We ran r²SCAN on Sb₂Te₃ (R3̄c, rhombohedral) and found that its ρ is 5.732 g/cc, its average nearest-neighbour interatomic distance is 3.023 Å, its cell length a is 7.683 Å, its c lattice constant is 21.30 Å and its average of the 4 shortest interatomic distances from the Te site is 3.082 Å. Measurements on Sb2Te3 (tetradymite, R-3m) find a density of 6.44 g/cm³.